Calculated properties

1. reaction Rh(CH2CHCHCH2)(Cp)* → Rh(CH2CHCCH2)(Cp)* + H* on Rh(111) precovered with 1.9 (Cp) per nm², simulation cell of 1.57 nm² in the surface plane: rev-vdW-DF2 (remark: this method missed its lab check on clean surfaces' barriers; an adsorbate's ring lies on the surface, and has nearly left its metal; an adsorbed state may be short-lived; DFT didn't follow the whole path) forward activation barrier from the adsorbed reactant 0.72 eV
2. SiH₃N(CH₃)₂(ads) → SiH₂N(CH₃)₂(ads) + H(ads) on Mo₃Si(110) (Si termination, F precoverage 14.8 nm⁻²), simulation cell of 1.35 nm² in the surface plane: optB88-vdW//rev-vdW-DF2 (remark: the same calculation in rev-vdW-DF2 missed its lab check on clean surfaces' barriers; the surface itself rearranges; the layer rearranges into a lower form than its reference; an adsorbed state may be short-lived; it may split as it lands; counts from the reactant's rearranged layer; the top may be too high, as its layer is in a higher form than the reactant's; may include a further rebuilding of the surface; the saddle is mainly another motion than the bond's breaking) forward activation barrier from the adsorbed reactant 0.99 eV
3. elementary step SiH₃SiH₂* → SiH₃* + SiH₂* on Ti₅Si₃(0001) with mixed Si/Ti termination: RPBE//rev-vdW-DF2 (remark: the program warned about an electronic state; an earlier saddle may be higher) forward activation barrier from the adsorbed reactant 0.66 eV
4. the reaction Ta(CH3)3Cl2* → Ta(CH3)2Cl2* + CH3* on Si-terminated TaSi2(10-12) precovered with 6.5 I per nm², 1.53 nm² cell: RPBE//rev-vdW-DF2 (remark: the surface itself rearranges; an adsorbed state may be short-lived; the layer rearranges into a higher form than its reference, and a lower one may exist; the search may have missed a lower arrangement of the layer; only an estimate, as no saddle converged; the reactant is unbound in this method, so this means little) forward activation barrier from the adsorbed reactant 2.80 eV
5. reaction Ni(acac)2* → Ni(CH3C(O)CHC(CH2)O)(acac)* + H* on Ni/Si-terminated NiSi(111) precovered with 3.9 CH3 per nm², 1.54 nm² cell, acac: acetylacetonate: RPBE//rev-vdW-DF2 (remark: the reactant is unbound in this method, so this means little) forward activation barrier from the adsorbed reactant 1.30 eV
6. reaction NiCp(NO)* → Ni(NO)* + (Cp)* on Ni-terminated δ-Ni2Si(100) (axes b < a < c) precovered with 7.6 H per nm², simulation cell of 1.05 nm² in the surface plane: r²SCAN+rVV10//rev-vdW-DF2 (remark: the same calculation in rev-vdW-DF2 missed its lab check on clean surfaces' barriers; the layer rearranges into a higher form than its reference, and a lower one may exist; the barrier may be too high, as the path starts above the reactants' lowest state) forward activation barrier from the adsorbed reactant 1.49 eV
7. the reaction AlH3(N(CH3)3)* → AlH3* + N(CH3)3* on Al-terminated NiAl(100): RPBE//rev-vdW-DF2 forward activation barrier from the adsorbed reactant 0.79 eV, saddle-point energy with respect to the gaseous reactant -1.15 eV
8. reaction TaCp(NH)* → TaCpN* + H* on N-terminated ε-TaN(10-11): RPBE//rev-vdW-DF2 (remark: the barrier may be too low, as DFT didn't follow the whole path) forward activation barrier from the adsorbed reactant 0.69 eV
9. SiCl₄* dissociating into SiCl₃* and Cl* on Ru/Si-terminated RuSi (CsCl type) (110) precovered with 3.1 PF₃ per square nanometre, simulation cell of 0.97 nm² in the surface plane: rev-vdW-DF2 (remark: this method missed its lab check on clean surfaces' barriers; DFT didn't follow the whole path) forward activation barrier from the adsorbed reactant 0.97 eV, saddle-point energy with respect to the gaseous reactant 0.52 eV
10. surface step Rh(CH₂CHCH₂)(CO)₂(ads) → Rh(CO)₂(ads) + CH₂CHCH₂(ads) on Al/Rh-terminated RhAl(110) with a preadsorbed C₂H₅ coverage of 4.0 nm⁻², simulation cell of 1.01 nm² in the surface plane: rev-vdW-DF2 (remark: this method missed its lab check on clean surfaces' barriers; the layer rearranges into a higher form than its reference, and a lower one may exist; DFT didn't follow the whole path) forward activation barrier from the adsorbed reactant 1.29 eV
11. splitting of CH₃OH* into CH₃* and OH* on the (110) face of molybdenum with preadsorbed iodine at 6.2 × 10¹⁴ cm⁻², simulation cell of 1.12 nm² in the surface plane: rev-vdW-DF2 (remark: this method missed its lab check on clean surfaces' barriers; only an estimate, as no saddle converged) forward activation barrier from the adsorbed reactant 1.11 eV, reverse Ea relative to isolated adsorbed products 2.32 eV, saddle-point energy with respect to the gaseous reactant 0.59 eV, ΔETS relative to the clean surface (gas-phase reference for both) 0.41 eV
12. reaction NH* → H* + N* on Al/Co-terminated CoAl(110) precovered with 14.3 Al per nm², simulation cell of 0.91 nm² in the surface plane: rev-vdW-DF2 (remark: this method missed its lab check on clean surfaces' barriers) forward activation barrier from the adsorbed reactant 1.71 eV, ΔETS relative to the clean surface (gas-phase reference for both) -0.48 eV